| formula | system | method | remark | result |
|---|---|---|---|---|
| HF-mediated B–O bond cleavage of [BF3-OH]⁻ in water | adduct-free direct pathway, 1 M etchant, 3 added explicit waters | LC-ωPBE-D3(BJ)/SMD//B3LYP-D4 | this method missed its lab check | Gibbs energy barrier at 25 °C (largest rise from the reactants or any minimum reached first) 119.7 kJ/mol; log10 of the Eyring rate per bond in s⁻¹ (25 °C, 1 mol/L of etchant) -8.2 |
| Si(CH3)2(OH)–OSiH3 + H3O⁺(aq) (Si–O acid hydrolysis, low-k OSG cluster model) | plus 3 explicit H2O, etchant conc. 1 M, proceeding directly with no adduct on a path other than the lowest found | r2SCAN-D4/SMD//B3LYP-D4 | this method missed its lab check; probably too high, as the hydronium must stay beside the bond | Gibbs energy barrier at 25 °C (largest rise from the reactants or any minimum reached first) 105.5 kJ/mol |
| aqueous cleavage of the Si-Si bond of Si(OSiH3)3-SiH3 (a cluster model of silicon under its native oxide) by HF | associative pathway, 3 additional explicit waters, etchant concentration 1 mol/L | ωB97M-V/SMD//B3LYP-D4 | this method missed its lab check | Gibbs energy barrier at 25 °C (largest rise from the reactants or any minimum reached first) 99.8 kJ/mol; log10 of the Eyring rate per bond in s⁻¹ (25 °C, 1 mol/L of etchant) -4.7; log10 of the second-order Eyring rate constant per bond in L mol⁻¹ s⁻¹ (25 °C, dilute limit) -4.7 |
| HF-induced Si–Si bond scission in the silicon model cluster Si(SiH3)2(OH)–SiH3 in the aqueous phase | 1 further explicit water, etchant at 1 mol/L, associative path | LC-ωPBE-D3(BJ)/SMD//B3LYP-D4 | this method missed its lab check; a lower path may exist | Gibbs energy barrier at 25 °C (largest rise from the reactants or any minimum reached first) 162.9 kJ/mol; log10 of the Eyring rate per bond in s⁻¹ (25 °C, 1 mol/L of etchant) -15.8 |